r²SCAN on r²SCAN+rVV10 geometries gives a surface Mo atom (bonded to H, 2 O and 10 Mo; 1.1 Å below the adsorbate-free surface's top heavy atom) beside reacted SiH2(NEt2)2 (split into C8H21N2Si (on O) and H (on Mo)) on Mo(110)-(2×1) with 0.5 ML of O in threefold hollow sites (coverage 0.55 per nm²) (remark: other products may be lower) a ground-state partial charge on Mo from Bader analysis of 0.61 e and a final-state Bader charge of Mo, including the core-hole charge of 0.15 e.